Computed values

Crystal; Space group; System; Method; Remark; Result
amorphous-phase Y₂Si₂O₇; -; one N2 molecule, deepest energy well in a single cell, centered 2.39 Å from the closest atom of the undisturbed matrix, with a closest contact of 2.54 Å between N and O; r²SCAN on r²SCAN+rVV10 geometries; "not checked against measurements; a learned potential made the glass"; gas insertion energy E_ins (w.r.t. the free gas, negative for binding) 0.83 eV
α-alumina; R-3c, No. 167; nearest-neighbor C_O–V_O pair, charge -1, C1 symmetry, atom: the defect's C, with 4 Al as neighbours; r²SCAN; -; "Einstein wavenumber ν̃_E in the stiffest direction with the remaining atoms held fixed 982 cm-1; Einstein-oscillator wavenumber ν̃_E for one atom vibrating along its second-stiffest axis in an otherwise rigid lattice 813 cm-1; lowest principal Einstein frequency of the atom with the rest of the lattice held fixed 588 cm-1"
HO₂⁻-mediated cleavage of the Si-N bond of the silicon nitride cluster model Si(NH₂)F₂-NHSiH₃ in water, the O-O bond of HO₂⁻ staying intact; -; 3 additional explicit water molecules, 1 M etchant, associative mechanism; PBE0-D3(BJ)/SMD//B3LYP-D4; this method missed its lab check; "ΔGRC relative to isolated reactants (T = 25 °C) 11.6 kJ/mol; Gibbs energy of activation Δ‡G for TS1 measured from the isolated reactants (formation of the Si-O bond, 25 °C) 33.3 kJ/mol; Gibbs energy change from the separated reactants to the first intermediate (adduct) at 25 °C -19.4 kJ/mol; Gibbs energy ΔG of transition state 2 (transfer of hydrogen) relative to the infinitely separated reactants at 25 °C -6.6 kJ/mol; free energy of intermediate 2 (an adduct) with respect to the isolated reactants at 25 °C -11.9 kJ/mol; free energy of TS3 with respect to the isolated reactants at 25 °C for Si–O bond formation with 2 hydrogen transfers 13.8 kJ/mol"
cyclo[CCH₂CH₂CCHCH₂CHCH]* + O* → cyclo[CCCH₂CH₂CCHCH₂CH]* + OH* on Ir(100); -; -; optB88-vdW//rev-vdW-DF2; not checked against measurements; reaction energy with each species adsorbed separately -0.53 eV
oxygen interstitial defect in amorphous In-Ga-Zn oxide of metal composition In:Ga:Zn = 2:1:2; -; charge 0, as a peroxide ion, with O bonded to Zn at 2.10 Å, In at 2.20 Å, In at 2.23 Å, and O bonded to In at 2.30 Å, In at 2.41 Å, In at 2.44 Å; r²SCAN; a learned potential made the glass; "O–O bond length 1.474 Å; ω_max of the defect (harmonic, host fixed) 841 cm-1; average Bader charge of those O atoms -0.71 e"
otherwise H-terminated Si(110); -; "reaction Ge2H5* + H* → GeH2* + GeH4(g) (elimination from an adsorbed fragment; the group's GeH3 leaves with the other site's H, and its Ge atom bonds to that site) at two bonded surface atoms (Si-Ge2H5 and Si-H), lateral cell size 1.25 nm²"; r²SCAN+rVV10; "not checked against measurements; a higher saddle may lie on the way; the saddle covers only part of the step"; "barrier height ΔE‡ 2.75 eV; reverse barrier from the adsorbed products 1.03 eV"
NbN (niobium nitride); Fm-3m, No. 225; compressive loading in the [111] direction, uniaxial stress state; r²SCAN; in r2SCAN the structure is unstable, or nearly so, even before it's strained; "compressive true stress σ_true at 12% compressive strain 32.3 GPa; compressive true stress σ_true at 14% compressive strain 34.6 GPa; compressive true stress σ_true at 16% compressive strain 36.0 GPa; compressive true stress σ_true at 17.3% compressive strain 36.5 GPa; compressive true stress σ_true at 18% compressive strain 36.5 GPa; compressive true stress σ_true at 19% compressive strain 35.6 GPa"
dissociation of adsorbed SiH₃CH₃ into SiH₂CH₃* and H* on Si-terminated NbSi₂(10-12) bearing 7.8 CH₃ per nm²; -; lateral cell area: 1.53 nm²; optB88-vdW//rev-vdW-DF2; "the same calculation in rev-vdW-DF2 missed its lab check on clean surfaces' barriers; the barrier may be far too high, as the path may not begin at the reactant's lowest pose; the surface itself rearranges; the layer rearranges into a higher form than its reference, and a lower one may exist; may include a further rebuilding of the surface; it binds differently on the clean surface"; ΔEa,app (covered − clean), with gas-phase reference states 0.89 eV
Si–N bond cleavage in Si(CH₃)(OH)₂-NHSiH₃ (a cluster model of SiCN) by aqueous F⁻ in the presence of NH₄⁺; -; 3 additional explicit water molecules, 1 M preassociated etchant, associative pathway; r²SCAN-D4/SMD//B3LYP-D4; this method missed its lab check; "ΔGRC relative to isolated reactants (T = 25 °C) 11.9 kJ/mol; Gibbs energy of activation Δ‡G for TS1 measured from the isolated reactants (formation of the Si-F bond, 25 °C) 54.5 kJ/mol; Gibbs energy change from the separated reactants to the first intermediate (adduct) at 25 °C 40.1 kJ/mol; Gibbs energy ΔG of transition state 2 (transfer of hydrogen) relative to the infinitely separated reactants at 25 °C 50.8 kJ/mol; free energy of intermediate 2 (an adduct) with respect to the isolated reactants at 25 °C 30.7 kJ/mol; relative Gibbs energy of TS3 (Si-N scission, 25 °C, separated reactants = 0) 31.1 kJ/mol"
amorphous In-Ga-Zn-O (In:Ga:Zn = 1:3:6); -; "Zn atom (bonded to 4 O; 3.63 Å from the defect) at an O vacancy holding one H (charge +1; as H on metal; the missing O was bonded to 4 Zn; nearest metals Zn at 1.8 Å, Zn at 2.1 Å, Zn at 2.7 Å, Zn at 2.8 Å and Ga at 3.5 Å)"; r²SCAN; "not checked against measurements; a learned potential made the glass; without the cell's charged background, about 0.2 eV higher per unit of positive charge; with the core hole its sign may differ"; "initial-state zinc 1s core-electron binding energy minus its mean value in the film without defects 0.17 eV; initial-state zinc 1s core-electron binding energy minus that of the same atom without the defect 0.10 eV"
F-43m InSb host with mercury incorporated at 3.12% of the indium lattice positions (4.5×10²⁰ cm⁻³); -; ordered doping with neutral centers, lattice parameters constrained to undoped r2SCAN+rVV10 values, excluding spin-orbit coupling; HSE06 on r²SCAN geometries; this method missed its lab check; "increase in the optical gap ΔEg,opt (undoped host, rigid bands, equal hole density) 0.402 eV; optical m* (undoped host, RBA, same hole density p) 0.370 mₑ; bare plasma frequency ωp of the pristine host under rigid-band p-type doping to the same carrier density 1.30 eV"
Ru (ruthenium); P6₃/mmc, No. 194; Cu randomly substituted for Ru, mean over directions with stationary atoms, 6.2 defects for every 100 sites of the host lattice; LDA + Kubo-Greenwood on PBEsol geometries; -; "residual (zero-temperature) resistivity 26.2 uOhm cm; specific residual resistivity of the defects ρ0/c 4.2 μΩ cm per % of sites"
clean gold (111) surface; -; reaction WF6 → WF5* + F* (dissociative adsorption), lateral cell area of 1.16 nm²; RPBE//r²SCAN+rVV10; not checked against measurements; energy of adsorption before reaction, with negative values for bound states 0.24 eV
clean (100)-oriented MgO surface; -; Si atom (bonded to 3 H and N, and to O of the surface) of intact adsorbed SiH3(NMe2), adsorbed at a surface density of 0.71 × 10¹⁴ per cm²; r²SCAN+rVV10; -; "length of the shortest silicon–hydrogen bond 1.53 Å; max. Si-H bond distance 1.57 Å; Si-N bond distance 1.79 Å; d(Si–O_surf) 1.72 Å; height above the topmost non-hydrogen atom of the adsorbate-free surface 1.8 Å"
a-HfO₂-coated WSe₂ monolayer; -; "W atom (bonded to 5 Se at 2.49 to 2.54 Å and 1 W at 3.09 Å; 2.5 Å from the defect's centre; 3.1 Å into the monolayer WSe2 from the other interface) at a Se vacancy (charge -1; spin moment 1 μB; 1.6 Å into the monolayer WSe2 from the interface) in a stack"; PBEsol ΔSCF on HSE06+D3(BJ) geometries; "atoms' shifts narrowly missed their lab check; one small model of the interface; the mean of any spin-split line"; W 4f core-level shift from the average line within undefected single-layer WSe₂ -0.58 eV
amorphous In-Ga-Zn oxide (In:Ga:Zn = 3:2:1); -; In atom (bonded to 6 O at 2.03 to 2.54 Å), defect-free, quenched sample 7; HSE06 on r²SCAN geometries; "such values missed their lab check, which had only other elements; a learned potential made the glass; the sign means little, as η is near 1"; ¹¹⁵In nuclear quadrupole coupling constant (C_Q) 190 MHz
GaN, layered hexagonal, buckling suppressed by constraint, In dopant on 16.7% of cation sites; -; epitaxially strained to the (0001) plane of the wurtzite phase at -3% biaxial strain, single Ga₄₀In₈N₄₈ SQS; LDA; not checked against measurements; total energy difference with respect to the wurtzite-phase film 664.8 meV per formula unit
(V_N + O) near the interface of Al₀.₂₅Ga₀.₇₅N(0001) with overlying Al₂O₃; -; 1.5 Å inside Al₀.₂₅Ga₀.₇₅N from interface 1, Al₂O₃/Al₀.₂₅Ga₀.₇₅N on the (0001) Ga face; HISS; "one site in one model; the defect moves or rebonds away from this site; not checked against measurements"; "binding energy of O relative to a free O atom (positive if bound), charge state +1 before and after binding 7.45 eV; binding energy with respect to free atomic oxygen for a mid-gap Fermi level in Al₀.₂₅Ga₀.₇₅N (positive means favourable) 7.45 eV"
Pca2_1 Hf₀.₅Zr₀.₅O₂(111) ferroelectric capacitor with Pt(111) electrodes under short-circuit boundary conditions; -; 6 cation planes thick, ordered alloy, fcc Pt strained to fit the film, abrupt single-domain model, polarization counted from cubic fluorite, with 1 O added for each outermost cation at its top interface, polarized away from the top interface; PBEsol on r²SCAN+rVV10 geometries; "not checked against measurements; an electrode reconstructed; an energy is sensitive to the k-mesh; an electrode reconstructed in the reference capacitor; includes any change in the interface's reconstruction"; energy relative to the stoichiometric interface (O₂ reference at 0 K, uncorrected) -0.60 eV per O added
SiHCl₃(ads) → SiCl₃(ads) + H(ads) on TaSi₂(10-12) (Si termination, Ta precoverage 17.7 nm⁻²); -; lateral cell area: 1.53 nm²; RPBE//rev-vdW-DF2; "an adsorbed state may be short-lived; it may split as it lands; the layer has a lower arrangement that the search missed; the surface itself rearranges; the path may rise further; only an estimate, as no saddle converged"; activation energy from the adsorbed reactant 0.35 eV
elementary step SiBr₂N(CH₃)₂* → SiBrN(CH₃)₂* + Br* on the Si-terminated (210) surface of HfSi (cell with b < c < a); -; -; RPBE//rev-vdW-DF2; "a bond is so stretched that an adsorbate may be little more than its pieces; no saddle was found on the path; the top lies below the separated reactants or products"; forward barrier on the proposed reaction coordinate, measured from the adsorbed reactant -0.01 eV
TiC; Fm-3m; Hf migration by the vacancy mechanism, on Ti's site, paired with a vacancy of Ti; PBEsol on r²SCAN geometries; not checked against measurements; vacancy–solute binding energy, positive for attraction 0.11 eV
dissociation of adsorbed AlH(CH₃)Cl into Al(CH₃)Cl* and H* on Al-terminated NiAl(100); -; -; harmonic transition-state theory on optB88-vdW//rev-vdW-DF2; the same calculation in rev-vdW-DF2 missed its lab check on barriers; "log₁₀ of the forward rate constant kf (s⁻¹) at 200 °C 9.5; log₁₀ of the forward rate constant kf (s⁻¹) at 300 °C 10.1; log₁₀ of the forward rate constant kf (s⁻¹) at 400 °C 10.6; log10(k_rev/s⁻¹) at 300 °C, per site at unit coverages 9.5; log10 γ at 300 °C, γ = reaction probability per gas-surface collision 0.0"
amorphous In-Ga-Zn-O (In:Ga:Zn = 4:1:1); -; metal atom (of those within 4 Å) whose 1s level changes most at interstitial H (charge +1); r²SCAN ΔSCF; "not checked against measurements; a learned potential made the glass; some sites aren't minima in HSE06; some sites include a lasting rearrangement of the glass"; "intersite spread in the chemical shift of the Ga 2p photoelectron binding energy (1σ, restricted to the 4 sites where that atom is Ga) 0.48 eV; intersite spread in the chemical shift of the In 3d photoelectron binding energy (1σ, restricted to the 22 sites where that atom is In) 0.27 eV"